Compound  System  Theory  Remark  Result
one Mo atom on a free-standing 1H-MoSe₂ sheet with an O impurity on one Se site of the upper surface  -  RPBE on r2SCAN+rVV10 geometries  the same calculation in r2SCAN+rVV10 missed its lab check  binding energy at the most stable site, relative to the free atom (positive = bound) 2.06 eV; energy at the top of the pass-through barrier, relative to the atom far from the sheet -0.21 eV; energy change from an adatom on the pristine sheet to the most stable site -1.58 eV; energy relative to an adatom on the pristine sheet at the transition state for passing through 0.26 eV
single Al adatom on Si(111), with one CH3 on each top Si atom  unreacted with the surface  r2SCAN+rVV10  this method missed its lab check  adatom adsorption energy vs. free atom, sign chosen so that positive means bound 0.23 eV
gaseous TeO(OH)2  name: dihydroxooxotellurium  binary-encounter-Bethe (BEB) theory on Hartree-Fock orbitals with an ωB97M-V threshold  not checked against measurements  ⟨σ_ion v⟩ for Maxwellian electrons at kT_e = 2 eV 1.1e-16 m³/s; ⟨σ_ion v⟩ for Maxwellian electrons at kT_e = 3 eV 1.1e-15 m³/s; ⟨σ_ion v⟩ for Maxwellian electrons at kT_e = 5 eV 8.2e-15 m³/s; ⟨σ_ion v⟩ for Maxwellian electrons at kT_e = 10 eV 4.9e-14 m³/s
anatase TiO2  (112) film at +1% biaxial strain, space group C2/c, the ideal anatase cell's axes a ≤ b  DFT-LDA  the same calculation in PBEsol on the r2SCAN+rVV10 structure missed its lab check  clamped-ion permittivity ε∞,a 6.90; high-frequency relative permittivity ε∞ in the b direction 6.90; optical dielectric constant along the c axis 6.31